First-principles data

We ran rev-vdW-DF2//r2SCAN+rVV10 on MoF6 adsorbed on a full inhibitor layer of butanethiol (bound by BuSH → C4H9S* + ½ H2; 6.1 per nm²), less one molecule per cell, on clean (110) surface of tungsten (cell footprint 1.48 nm²) (remark: not checked against measurements; the inhibitors move aside, over an unknown barrier; the reference layer relaxed to a lower form) and found that its molecular E_ads, negative for exothermic adsorption is -2.58 eV.

When tricarbonyl(trimethylenemethane)ruthenium adsorbed on a full inhibitor layer of acetone (bound by acetone → C3H5O* + ½ H2; 3.4 per nm²) on bare TiN(100) surface (cell footprint 1.78 nm²) is calculated with rev-vdW-DF2//r2SCAN+rVV10 (remark: not checked against measurements; its electronic state is in doubt), the molecular E_ads, negative for exothermic adsorption is -0.40 eV.

When bis(ethylcyclopentadienyl)ruthenium adsorbed on a full inhibitor layer of (dimethylamino)trimethylsilane (bound by SiMe3(NMe2) + H* → SiC3H9* + C2H7N; 3.1 per nm²) on hydroxylated monoclinic HfO2(-111) surface with 2.3 terminal and 2.3 bridging OH groups per nm² (cell footprint 1.31 nm²) is calculated with optB88-vdW//r2SCAN+rVV10 (remark: not checked against measurements; crowded by its periodic images), the molecular E_ads, negative for exothermic adsorption is -0.86 eV.

When HfCl4 adsorbed on a full inhibitor layer of 1,3-diisopropylimidazol-2-ylidene (bound by IiPr → C9H15N2* + ½ H2; 1.9 per nm²) on clean (0001) surface of ruthenium (cell footprint 1.57 nm²) is calculated with rev-vdW-DF2//r2SCAN+rVV10 (remark: not checked against measurements), the molecular E_ads, negative for exothermic adsorption is -0.42 eV.